Calculated properties

an α-In2Se3-type monolayer of In2Se3, at -4% biaxial strain, relaxed from a polar start, fourfold metal below and sixfold above by r2SCAN+rVV10 (remark: not checked against measurements; another form is lower than the polar one) → min. In-Se bond length (In CN 4) 2.50 angstrom, largest In-Se separation within the 4-atom coordination shell of In 2.60 angstrom, min. In-Se bond length (In CN 6) 2.63 angstrom, largest In-Se separation within the 6-atom coordination shell of In 2.83 angstrom